Compound & System & Method & Remark & Result \\
\hline
the aqueous cleavage of the Si-H bond of SiH(OH)2-H by F⁻ & 3 further explicit waters, etchant at 1 mol/L, associative path & DLPNO-CCSD(T)/CBS//B3LYP-D4 plus ωB97M-V/SMD solvation & this method missed its lab check; the change with temperature is unreliable & log10 of the Eyring rate constant per bond (s⁻¹) at 80 °C and 1 M etchant -0.9 \\
NH$_3$-assisted hydrolysis of the Si–Si bond in the silicon cluster model SiH(SiH$_3$)F-SiH$_3$ in aqueous solution & 3 further explicit waters, etchant at 1 mol/L, associative path & PBE0-D3(BJ)/SMD//B3LYP-D4 & this method missed its lab check; the change with temperature is unreliable & log10 of the Eyring rate constant per bond (s⁻¹) at 80 °C and 1 M etchant 3.9 \\
oxidation of the Si-Si bond of SiH(SiH$_3$)$_2$-SiH$_3$ (Si cluster model) by H$_2$O$_2$(aq) with H$_3$O⁺(aq) & 3 further explicit waters, etchant at 1 mol/L, its parts already together, one-step oxidation & ωB97M-V/C-PCM//B3LYP-D4 & this method missed its lab check; another saddle is lower in this method & log10 of the reaction rate per bond in 1/s from the Eyring equation at 25 °C with the preassociated etchant complex at 1 M -13.0 \\
corner-site SiF-Si bond of a Si10 cluster model of H-terminated Si(111), oxidized in water by a H$_2$O$_2$ + NH$_3$ mixture & 3 further explicit waters, etchant at 1 mol/L, its parts already together, multistep oxidation & ωB97M-V/C-PCM//B3LYP-D4 & this method missed its lab check; the change with temperature is unreliable & log10 of the reaction rate per bond in 1/s from the Eyring equation at 80 °C with the preassociated etchant complex at 1 M 4.0 \\